Calculated properties

γ-ZrH (P42/mmc), (101) surface, 10.8 Å film
functional: PBEsol
surface energy: 1.68 J/m2

MgSc4C2S (P-6m2, no. 187)
functional: PET-OMat-S (machine-learned potential)
bulk modulus: 72 GPa

Cu11In9 (P2/m, no. 10), point defect Zn_In (site 1 of 5), 1 in 18
functional: BLYP
density of states within about 0.4 eV of the Fermi level: 0.259 states/eV per atom

Fe2Co2PtNi (P-3m1, no. 164)
functional: HSE06
remark: doubtful: it includes the strain energy of another functional's geometry
energy of formation: -0.39 eV/atom